DFT results

Calculations on monoclinic AgAuBi₂K₄ (C2/m) (-1% biaxial strain parallel to (100)) with r2SCAN yield a maximum first-shell Au–neighbour separation r_max of 2.764 angstrom and a strain component in the direction normal to (100) of 0.848 %.
With PBE, we obtain for orthorhombic AuSn₂Zn₂ (Ccc2) (+0.75% [010] uniaxial strain) a maximum first-shell Au–neighbour separation r_max of 2.887 angstrom and an average transverse strain of -0.284 %.
With r2SCAN, we obtain for orthorhombic AuInSn (Amm2) a maximum first-shell Au–neighbour separation r_max of 2.904 angstrom.
Calculations on AuCuSn2 (Pmma) (-3% uniaxial strain along [010]) with PBE yield a maximum first-shell Au–neighbour separation r_max of 2.960 angstrom and an average transverse strain of 1.113 %.
Calculations on monoclinic Au₃CuSn₄ (C2/m) (-1% biaxial strain parallel to (001)) with r2SCAN yield a maximum first-shell Au–neighbour separation r_max of 2.932 angstrom and a strain component in the direction normal to (001) of 1.209 %.
With PBEsol, we obtain for monoclinic Ag₅Au₃ (Pm) (-1% [100] uniaxial strain) a maximum first-shell Au–neighbour separation r_max of 2.905 angstrom and an average transverse strain of 0.414 %.
With r2SCAN, we obtain for orthorhombic AuITe₂ (Pmma) (-1.5% biaxial strain parallel to (010)) a maximum first-shell Au–neighbour separation r_max of 2.713 angstrom and a strain component in the direction normal to (010) of 0.812 %.
With PBE+D3(BJ), we obtain for AuBiCl4 (Cmmm) a maximum first-shell Au–neighbour separation r_max of 2.617 angstrom.
With PBE, we obtain for orthorhombic Ag₃Au₃Sn₂ (Amm2) a maximum first-shell Au–neighbour separation r_max of 3.098 angstrom.
With rev-vdW-DF2, we obtain for orthorhombic AuBiH₄ (Cmmm) (under an applied pressure of 2 GPa) a maximum first-shell Au–neighbour separation r_max of 1.927 angstrom and a volumetric strain of -3.661 %.
With PBEsol, we obtain for monoclinic AgAu₄ (C2/m) (+1.5% [010] uniaxial strain) a maximum first-shell Au–neighbour separation r_max of 2.930 angstrom and an average transverse strain of -0.623 %.
Calculations on orthorhombic AuCuHg₂Si₂ (F222) (under an applied pressure of 10 GPa) with PBEsol yield a maximum first-shell Au–neighbour separation r_max of 2.756 angstrom and a volumetric strain of -7.476 %.
With PBEsol, we obtain for orthorhombic AlAuMn₂ (Pmmm) (-0.75% biaxial strain parallel to (001)) a maximum first-shell Au–neighbour separation r_max of 2.781 angstrom and a strain component in the direction normal to (001) of 0.583 %.
Calculations on monoclinic Ag₄Au₃In₅ (Cm) (-0.75% biaxial strain parallel to (010)) with r2SCAN yield a maximum first-shell Au–neighbour separation r_max of 3.068 angstrom and a strain component in the direction normal to (010) of 0.590 %.
Calculations on orthorhombic AuIn (Cmmm) (under an applied pressure of 1.5 GPa) with PBE yield a maximum first-shell Au–neighbour separation r_max of 3.042 angstrom and a volumetric strain of -3.913 %.
Calculations on orthorhombic Au₂CuSn₃ (Cmc2₁) (-1% biaxial strain parallel to (001)) with PBE yield a maximum first-shell Au–neighbour separation r_max of 2.971 angstrom and a strain component in the direction normal to (001) of 0.696 %.
With PBE, we obtain for orthorhombic AuSbSn₈ (C222) (-1.5% biaxial strain parallel to (001)) a maximum first-shell Au–neighbour separation r_max of 2.934 angstrom and a strain component in the direction normal to (001) of 1.727 %.
With r2SCAN, we obtain for AuCu3Sn4 (Pmma) (-2% biaxial strain in the (001) plane) a maximum first-shell Au–neighbour separation r_max of 2.936 angstrom and a strain component in the direction normal to (001) of 2.447 %.
Calculations on orthorhombic AuPtSn₈ (C222) (+1.2% biaxial strain parallel to (010)) with PBE yield a maximum first-shell Au–neighbour separation r_max of 2.946 angstrom and a strain component in the direction normal to (010) of -0.853 %.